DFT results

Formula; Space group; System; Method; Work function [eV]
PdTe2; Pa-3; (001) facet, 13.1 Å film; GGA-PBEsol; 4.62